Calculated properties

- bare (0001) surface of α-Al2O3, Br atom (bonded to Ti) of intact adsorbed TiBr4, surface coverage 0.73 nm⁻²: PBEsol ΔSCF on r2SCAN+rVV10 geometries (remark: its lab check passed, but had no case like this; partly dissociated, with a bond stretched by over 18%) BE(Br 3d5/2) relative to E_vac of the surface prior to adsorption (single-line experimental calibration) 73.69 eV
- Si-terminated bare CoSi2(111) surface (outermost trilayer Si-Co-Si), Br atom (bonded to Ti; one of 2 alike) of intact adsorbed TiBr4, surface coverage 0.91 nm⁻²: RPBE ΔSCF on r2SCAN+rVV10 geometries (remark: its lab check passed, but had no case like this; partly dissociated, with a bond stretched by over 18%; at best metastable, as a reacted form is lower) Br 3d5/2 binding energy (referenced to the Fermi level, calibrated to one measured line) 68.63 eV
- amorphous SiO2 with 4.1 OH per nm², Br atom (in AlBr; bonded to Al) of the adsorbed product of the step O-H* + O-AlBr2* → (O)2AlBr* + HBr (earlier: AlBr3 monomer binds at O-H and loses Br as HBr), coverage 0.69 per nm²: r2SCAN ΔSCF on r2SCAN+rVV10 geometries (remark: its lab check passed, but had no case like this; one small patch, and a learned potential made the glass; the surface is metastable, as it has a lower form; the product may have lower forms) BE(Br 3d5/2) relative to E_vac of the surface prior to adsorption (single-line experimental calibration) 75.12 eV
- clean Cu(111), Br atom (bonded to 3 Cu of the surface) of reacted SiH2Br2 (split into BrH2Si (on Cu) and Br (on Cu)), surface coverage 1.14 nm⁻²: RPBE ΔSCF on r2SCAN+rVV10 geometries (remark: its lab check passed, but had no case like this; other products may be lower) Br 3d5/2 binding energy (referenced to the Fermi level, calibrated to one measured line) 68.82 eV
- ZrO2(-111) (monoclinic, hydroxylated, bridging OH at 4.5 nm⁻²), Br atom (in Br3Zr; bonded to Zr, and to Zr of the surface; accepting an H bond from O) of the adsorbed product of the step O-H* + ZrBr4 → O-ZrBr3* + HBr, surface coverage 0.75 nm⁻²: PBEsol ΔSCF on r2SCAN+rVV10 geometries (remark: its lab check passed, but had no case like this; the product may have lower forms) BE(Br 3d5/2) relative to E_vac of the surface prior to adsorption (single-line experimental calibration) 73.63 eV
- a-HfO2 (6.7 F/nm²), Br atom (bonded to H, and to Hf of the surface; donating an H bond to F) of intact adsorbed HBr, surface coverage 0.84 nm⁻²: HSE06 ΔSCF on r2SCAN+rVV10 geometries (remark: its lab check passed, but had no case like this; one small patch, and a learned potential made the glass; the surface is metastable, as it has a lower form; at best metastable, as a reacted form is lower; a bond of the surface opens) BE(Br 3d5/2) relative to E_vac of the surface prior to adsorption (single-line experimental calibration) 75.82 eV